| Crystal | Space group | Case | Functional | Remark | Electronic DOS in a window of about ±0.4 eV centered on the Fermi energy [states/eV per atom] |
|---|---|---|---|---|---|
| tetragonal CsOs2O6 | No. 141 | neutral Vac_Os, simulation box of 36 atoms | PBE | doubtful: the average over energy may be far from the value at the Fermi level itself, and can even change the other way | 0.482 |